Computed values

According to r²SCAN on PBEsol geometries, random substitution of ruthenium by platinum in elemental ruthenium (P63/mmc, hexagonal) (N_defects/N_sites = 3.1/100) has an approximate Ru share of the projected DOS at the Fermi level of 98 % and an approximate Pt share of the projected DOS at the Fermi level of 2 %.

According to HSE06 on r²SCAN geometries, a Ga atom (bonded to 4 O and 1 H; to 5 O without the defect; 2.13 Å from the defect) at an O vacancy holding two H (charge 0; as two H on metals; the missing O was bonded to 3 Ga; nearest metals Ga at 1.8 Å, Ga at 2.1 Å, Ga at 2.2 Å, Ga at 3.1 Å and Zn at 3.4 Å) in amorphous ternary oxide containing gallium and zinc in a mole ratio of 5 to 1 (remark: such values missed their lab check; a learned potential made the glass) has a ⁷¹Ga quadrupole coupling constant (C_Q) of 31.6 MHz.

At the PBEsol at r²SCAN's lattice level, N on O's site next to a vacancy of La in hexagonal La2O3 (P-3m1) (charge +2, at a 4-fold site of O, C1 symmetry, local vibrational mode: the 3rd highest of 3) (remark: its lab check passed, but had no case like this) shows a ν_harm of 804 cm-1.

According to r²SCAN+rVV10//rev-vdW-DF2, the dissociation of adsorbed CH3 into adsorbed CH2 and H on the Al/Ru-terminated RuAl(110) surface (remark: the same calculation in rev-vdW-DF2 missed its lab check; the slab's lower magnetic state isn't used) has an activation barrier relative to the adsorbed reactant of 0.31 eV.